1. MoNb2Ti (Fm-3m, #225): PBEsol+DMFT calculated E_gap 0.00 eV
2. SrO2 (Immm), -1% uniaxial strain along [100]: GGA-PBEsol lowest zone-centre optic mode frequency (negative when imaginary) 189.1 1/cm